With DFT-PBEsol, we obtain for Oᵢ× in Ca₂Ir₄NiP₃ (P4̄m2) (simulation box of 30 atoms) a near-Fermi-level density of states (DOS, window half-width ≈ 0.4 eV) of 0.547 states/eV per atom.